First-principles data

We ran a search for hops corrected in HSE06 (with a learned potential, which alone relaxed some or all structures) on NaNdO2 [I41/amd] and found that its lowest barrier to long-range interstitial Cu migration with the HSE06 hybrid functional is 0.533 eV.
We ran r²SCAN on the (211) surface plane of titanium beryllide [I4/mmm] and found that its surface energy is 2.60 J m⁻².
Experimentally, LaPO4 (P21/c) has a density of 5.08 g/cm³ (monazite, calculated from cell). We ran r²SCAN on lanthanum phosphate [P2_1/c] and found that its crystal density is 5.04 g cm⁻³ and its cohesion energy is 6.40 eV/atom.
When Ag7Ga [P4/mmm] is calculated with r²SCAN, the average volume per atom is 17.1 Å3/atom.
When Ba2NbO(PO4)2F [P1] is calculated with HSE, the theoretical E_g is 4.86 eV.
We ran r²SCAN+U on the (001) surface plane of double perovskite Ca2NiWO6 (on: cation) and found that its E_ads(CO) on a metal or metalloid ion is -0.42 eV.
When Hf3Mo2N3 [I4/mmm] is calculated with r²SCAN, the formation energy from the elements is -1.48 eV/atom.
We ran r²SCAN on the (101) surface plane of CaNi4Sn2 [I4/mcm] (ISPIN = 1) and found that its surface energy is 1.35 J m⁻².